Task: estimate the ωB97M-V//ωB97X-D3(BJ) result for gaseous WCl5(NHMe2) (name: pentachloro(dimethylamine)tungsten).
Answer: W(5d) character of the hole left by vertical ionisation 64 %, Cl(3p) character of the hole left by vertical ionisation 33 % and RMS radius of the vertically ionized orbital 1.7 angstrom

Task: estimate the ωB97M-V//ωB97X-D3(BJ) result for gaseous WH3 (name: tungsten trihydride).
Answer: W(5d) character of the hole left by vertical ionisation 99 % and RMS radius of the vertically ionized orbital 1.2 angstrom

Q: What does ωB97M-V//ωB97X-D3(BJ) give for gaseous WOS (name: oxosulfidotungsten) (remark: a ground state's spin is unsure; spin-contaminated)?
A: The W(5d) character of the hole left by vertical ionisation is 53 %, the W(6s) character of the hole left by vertical ionisation is 36 %, the hole-orbital weight outside the occupied free-atom shells (vertical ionization) is 5 % and the RMS radius of the vertically ionized orbital is 1.5 angstrom.

Task: estimate the ωB97M-V//ωB97X-D3(BJ) result for gaseous WCp(CO)2(NO) (name: dicarbonyl(cyclopentadienyl)(nitrosyl)tungsten).
Answer: W(5d) character of the hole left by vertical ionisation 58 %, C(2p) character of the hole left by vertical ionisation 20 %, O(2p) character of the hole left by vertical ionisation 18 % and RMS radius of the vertically ionized orbital 1.9 angstrom